Computed values

crystal & system & theory & remark & result \\
\hline
Te–Xe pair (neutral atoms, isolated) & lowest state found, E(AB) − E(A) − E(B) & scalar-relativistic CCSD(T) & not checked against measurements & interaction energy (1.4 Å apart) 75.74 eV; interaction energy (1.5 Å apart) 53.46 eV; interaction energy (1.6 Å apart) 37.60 eV; interaction energy (1.8 Å apart) 18.26 eV; interaction energy (2 Å apart) 8.660 eV; interaction energy (2.2 Å apart) 4.073 eV \\
F atom transfer from adsorbed SiClF2 to the Si-terminated (112) surface of tetragonal WSi2, leaving SiClF* & - & RPBE//rev-vdW-DF2 & not checked against measurements & reaction energy (each species adsorbed separately) 0.01 eV \\